{"compound": "La₆Cu₆O₁₇", "space_group": "P312", "method": "r2SCAN", "cell volume per atom [A^3/atom]": 14.0}
{"compound": "K₂SnSe₃", "space_group": "P-1", "method": "r²SCAN+rVV10", "second-order elastic constant C24 [GPa]": 7.7, "second-order elastic constant C25 [GPa]": -0.9, "second-order elastic constant C26 [GPa]": -0.6, "second-order elastic constant C34 [GPa]": -0.9, "second-order elastic constant C35 [GPa]": 1.1, "second-order elastic constant C36 [GPa]": 0.3}
{"compound": "RaCe₂Mn₂O₇", "space_group": "I4/mmm", "method": "HSE06", "max. abs. magnetic moment per Mn atom (within atomic spheres) [Bohr magnetons]": 3.54, "max. abs. magnetic moment per Ce atom (within atomic spheres) [Bohr magnetons]": 0.91}
{"compound": "Ac₂UO₆", "space_group": "Immm", "method": "r2SCAN", "n-type DOS effective mass [m_e]": 14, "N_C (300 K) [per cm³]": 1.4e+21, "energy separation to the next conduction band [eV]": 0.41, "hole effective mass m_h* [m_e]": 2.4, "hole DOS mass m_dh [m_e]": 8.2, "effective density of states for holes at room temperature [per cm³]": 5.9e+20}
{"compound": "Sr3Al5", "space_group": "P63/mmc", "method": "r2SCAN", "density of states at the Fermi energy [per eV per atom]": 0.35}
{"compound": "Ra₃PuSe₇", "space_group": "Imm2", "method": "r²SCAN+rVV10", "hull distance [meV per atom]": 23, "cohesive energy [eV/atom]": 4.22, "mass density [g/cm³]": 6.88, "formation energy E_f calculated with spin–orbit coupling (SOC) [eV/atom]": -1.707}
{"compound": "BaZrV₂O₈", "space_group": "P-3m1", "method": "r2SCAN", "second-order elastic constant C11 [GPa]": 132, "second-order elastic constant C12 [GPa]": 67.1, "second-order elastic constant C13 [GPa]": 37.6, "second-order elastic constant C33 [GPa]": 98.2, "second-order elastic constant C44 [GPa]": 27.5, "second-order elastic constant C14 [GPa]": 11.4}
{"compound": "KMoH2Cl8", "space_group": "P-1", "method": "r²SCAN+U+rVV10", "magnetic moment [μB per atom]": 0.08}
{"compound": "RbTl2PuF6", "space_group": "P21/c", "method": "r2SCAN", "size of the spin moment per plutonium atom with spin-orbit interaction included [Bohr magnetons]": 4.22, "net spin moment with SOC [μB per formula unit]": 4.86}
{"compound": "SrPd4Bi2", "space_group": "P42/mnm", "method": "r2SCAN", "CIELAB lightness L*": 80, "a* coordinate in CIELAB color space": 3, "CIELAB yellow-blue coordinate b*": 8, "C*": 8}
{"compound": "Tl3Cr2Cl9", "space_group": "P63/mmc", "method": "HSE06", "computed minimum direct band gap [eV]": 3.57, "computed E_g (with SOC) [eV]": 3.56}
{"compound": "Y3Sc2Ge3", "space_group": "P63/mcm", "method": "r2SCAN", "formation energy from the elements [eV/atom]": -0.92}
{"compound": "Pt₅TlAs", "space_group": "P4/mmm", "method": "r2SCAN", "CIELAB lightness L*": 84, "a* coordinate in CIELAB color space": -2, "CIELAB yellow-blue coordinate b*": 4, "C*": 5}
{"compound": "Mn₂CrSe₆", "space_group": "C2/m", "method": "r²SCAN+rVV10", "density of states at the Fermi energy [per eV per atom]": 0.27}
{"compound": "ZrAl₂Ge₂", "space_group": "Cmcm", "method": "r2SCAN", "Bader partial charge averaged over Zr sites [e]": 1.47, "Bader partial charge averaged over Al sites [e]": 0.42, "Bader partial charge averaged over Ge sites [e]": -1.16}
{"compound": "Rb₂PrErTe₄", "space_group": "P2/m", "method": "r²SCAN+rVV10", "remark": "4f levels left out", "hull distance [meV per atom]": 7, "mass density [g/cm³]": 5.44, "formation energy E_f calculated with spin–orbit coupling (SOC) [eV/atom]": -1.631}